Calculated properties

| crystal | case | method | remark | excess stress per surface in the direction of the 5.18 Å cell edge (positive values tensile) [N/m] | half the slab's total excess 2D stress perpendicular to the 5.18 Å lattice vector (tensile positive) [N/m] | magnitude of the excess shear stress per face along the 5.18 Å cell edge [N/m] |
|---|---|---|---|---|---|---|
| a free-standing (100) film of 6 cation layers cut from tetragonal (P42/nmc) Hf0.5Zr0.5O2 | indexed on a 3.6 × 3.6 × 5.2 Å cell, Hf and Zr in alternate planes, bare | r2SCAN+rVV10 | not checked against measurements; the film left that phase as it relaxed, and what it became depends on the search | -5.59 | 8.59 | 0.05 |